Calculated properties

With MACE-MPA-0 (machine-learned potential), we obtain for an Al-for-Zn substitution (Al_Zn) in BaSr4Zn (space group P4/mmm, no. 123) (1 in 4) an energy of substitution of 0.15 eV.

With r2SCAN, we obtain for a neutral missing B atom (v_B) in B2Ba2CaPt7 (space group C2/m, no. 12) (36-atom cell, from the pure elements) a formation energy E_f of 1.26 eV.

Calculations on the (1 0 0) surface of AsGa2P (space group Pca21, no. 29) (10.2 Å film) with PBEsol yield an electron affinity of 4.16 eV.

With HSE06, we obtain for AlRh2Sc3 (space group P4/mmm, no. 123) a DOS near EF (about ±0.4 eV) of 0.334 states/eV per atom.